Q: What does r2SCAN+rVV10 give for diamond(100)-(2×1), with one H on each dimer atom, after replacing 15.8 H per nm² by Br (1.01 nm² cell) (remark: a rebuilt layer, which a real surface needn't reach; from a provisional projection)?
A: The mean ICOHP per Br–C bond, added Br with 1 C neighbours is -6.67 eV and the mean bromine–carbon bond order (ICOBI) for added bromine bound to 1 C is 0.93.